Computed values

With r²SCAN ΔSCF, we obtain for the nearest metal to an H on metal at an O vacancy holding one H (charge +1) in amorphous In-Zn oxide (In:Zn = 5:1) (remark: not checked against measurements; a learned potential made the glass; some sites include a lasting rearrangement of the glass) a 1σ spread of the In 3d core-level binding-energy shift over 14 sites where that atom is In of 0.23 eV and a 1σ spread of the Zn 2p core-level binding-energy shift over 7 sites where that atom is Zn of 0.08 eV.
With LAK ΔSCF on r²SCAN geometries, we obtain for the nearest metal to an H on metal at interstitial H (charge -1) in a-InGaZnO (In:Ga:Zn = 10:1:1) (remark: not checked against measurements; a learned potential made the glass; some sites aren't minima in HSE06; some sites include a lasting rearrangement of the glass; most sites probably have a lower form) a 1σ spread of the In 3d core-level binding-energy shift over 24 sites where that atom is In of 0.25 eV.
With HSE06 ΔSCF on r²SCAN geometries, we obtain for the nearest metal to an H on metal at an O vacancy holding one H (charge +1) in amorphous indium gallium oxide with an atomic In:Ga ratio of 3:1 (remark: not checked against measurements; a learned potential made the glass; some sites include a lasting rearrangement of the glass) a 1σ spread of the In 3d core-level binding-energy shift over 14 sites where that atom is In of 0.19 eV.
With HSE06 ΔSCF on r²SCAN geometries, we obtain for the metal atom (of those within 4 Å) whose 1s level changes most at an O vacancy (charge +2) in a-InGaZnO$_4$ at a low density of 4.75 g/cm³ (remark: not checked against measurements; a learned potential made the glass; some sites aren't minima in HSE06; some sites include a lasting rearrangement of the glass) a 1σ spread of the In 3d core-level binding-energy shift over 13 sites where that atom is In of 0.31 eV.